Simulation summary

formula, space group, case, method, remark, result
Cu(111) (clean surface), -, "N atom (bonded to 2 C and Ge, and to Cu of the surface) of intact adsorbed Ge(NMe2)4, coverage 1.14 per nm²", r²SCAN ΔSCF on r²SCAN+rVV10 geometries, "its lab check passed, but had no case like this; the hole is probably overscreened in this small cell", N 1s core-level binding energy relative to EF (calibrated against one experimental peak) 399.38 eV
ZrB2, P6/mmm, "Zn migration by the vacancy mechanism, on Zr's site, paired with a vacancy of Zr", optB86b-vdW on r²SCAN geometries, not checked against measurements; may not be converged with the cell's size, solute–vacancy binding energy (positive = attractive) -0.14 eV
a single Mg adatom on bare TiC(100), -, -, RPBE, the same calculation in r2SCAN+rVV10 missed its lab check on metal adatoms, "adatom adsorption energy, E_ads = E(slab+atom) − E(slab) − E(atom) -0.512 eV"
zinc blende SiGe, -, "oxygen–oxygen complex (O_i–O_i), an ordered alloy, charge 0, Cs symmetry, local vibrational mode: the 3rd highest of 7, shared by the defect's O and O", DFT-r2SCAN, -, fraction of the mode's kinetic energy on one of the two O atoms of the defect 0.43; fraction of the mode's kinetic energy on a Si atom 1.61 Å from the defect's O atom 0.27; mode kinetic energy fraction on the second of the defect's two O atoms 0.19; fraction of the mode's kinetic energy on a Ge atom 1.81 Å from the defect's O atom 0.09; vibration angle from a ⟨110⟩ direction for one of the two defect O atoms 13 °
β-Si3N4(0001) with 6.0 NH2 and 6.0 NH per nm², -, "band of the N-H stretch of weakly hydrogen-bonded NH bonded to two Si (one mode per cell) at the reacting site after the step N-HfCl3* + N2H4 → N-HfCl2(NHNH2)* + HCl (earlier: HfCl4 binds at N-H and loses Cl as HCl), 1.5 nm² cell", rev-vdW-DF2, not checked against measurements; the product may have lower forms, IR intensity per cell from the dynamic dipole normal to the surface 16 km/mol
reaction of H3PO4 with Ge(OH)3–OGe(OH)3 (model compound for GeO2) that cleaves the Ge–O linkage in aqueous solution, -, "no further explicit waters, etchant at 1 mol/L, associative path", ωB97M-V/SMD//B3LYP-D4, this method missed its lab check, "E_elec(RC) rel. to isolated reactants -73.3 kJ mol⁻¹; Eel(TS1) − Eel(separated reactants) for Ge–O bond formation with H transfer -26.6 kJ mol⁻¹; electronic energy of INT (adduct) relative to infinitely separated reactants -41.9 kJ mol⁻¹; ΔE(TS2, Ge–O cleavage) relative to separated reactants -40.9 kJ mol⁻¹; Eel(product complex) − Eel(separated reactants) -61.1 kJ mol⁻¹"
gas-phase dissociative electron attachment e⁻ + SbCl2(NEt2) → SbCl2⁻ + NEt2, -, -, PBE0-D3(BJ)//ωB97X-D3(BJ), not checked against measurements; a ground state's spin is unsure, reaction threshold energy from thermochemistry at 0 K 0.49 eV
amorphous form of In2O3, -, "O atom (bonded to 4 In; 2.94 Å from the defect) at interstitial H (charge +1; as a hydroxyl; nearest metals In at 2.5 Å, In at 2.6 Å, In at 2.6 Å, In at 3.0 Å and In at 3.4 Å)", HSE06 on r²SCAN geometries, such values missed their lab check; a learned potential made the glass, ¹⁷O quadrupole coupling constant (C_Q) -2.20 MHz
Re diffusion along the Σ3 (112)[1-10] symmetric tilt grain boundary in bcc Mo, -, -, RPBE, the same calculation in r2SCAN missed its lab check, energy of substitutional Re above the most favourable Re configuration there 0.00 eV; ΔE(Re_Mo–V_Mo) vs. the lowest-energy Re configuration there 2.38 eV
monoclinic HfO2(001) bearing 7.6 bridging OH per nm² (hydroxylated), -, "reaction O-H* + O-GaMe2* → (O)2GaMe* + CH4 (later ligand exchange; following O-H* + GaMe3 → O-GaMe2* + CH4; the grafted Ga is bonded to two O of the surface), 1.06 nm² cell", r²SCAN+rVV10, may be largely strain, "E_HOMO − E_vac of the slab after the reaction step with any gaseous product removed -6.60 eV; lowest unoccupied energy level of the product slab with respect to vacuum, without any gaseous by-product -2.04 eV; Δμz per cell (z outward, surface after the step minus surface before, any gaseous product removed) 0.14 e Å"
free-standing wurtzite (P6_3mc) AlN(0001) slab with 7 cation layers, -, "2×2 cell, with 3 × (OH⁻ added on the positive face and H⁺ added on the negative face), doped with 1 Ga for Al per 33 Å² cell, dopants in the outermost cation layer at the polarization's positive face", r²SCAN on r²SCAN+rVV10 geometries, not checked against measurements; sensitive to the arrangement of H, doping-induced change in the vacuum level difference (positive polar surface minus negative polar surface) 0.02 eV
amorphous indium gallium zinc oxide with an atomic ratio of In:Ga:Zn = 1:4:1, -, "In atom (bonded to 5 O; 3.44 Å from the defect) at an O vacancy (charge +2; the missing O was bonded to 2 Ga and 1 Zn; nearest metals Ga at 2.0 Å, Ga at 2.3 Å, Ga at 2.6 Å, Zn at 2.7 Å and In at 3.4 Å)", DFT-r2SCAN, "such values missed their lab check, which had only other elements; a learned potential made the glass; includes a lasting rearrangement of the glass", ¹¹⁵In quadrupolar coupling constant C_Q 209 MHz; EFG asymmetry parameter η 0.77